Computed values

Mg3Cd2ZnTe6 in P-4m2 by GGA-PBEsol → hole conductivity effective mass (directional harmonic mean) 0.294 m0
CrCuPt6 in Fm-3m, at 6 GPa by r2SCAN meta-GGA → net spin moment 0.35 μB/atom
Pt7Ni4 in P-1, +2% biaxial strain in the (010) plane, other dimensions held by GGA-PBEsol → mean distance to the closest neighbouring atom 2.670 angstrom, shortest center-to-vertex distance in the Pt coordination polyhedron 2.651 angstrom, longest center-to-vertex distance in the Pt coordination polyhedron 2.783 angstrom
C4V2WZr in C2/m by HSE06 hybrid DFT → mean density of states in a window of roughly ±0.2 eV centred on E_F 0.319 states/eV per atom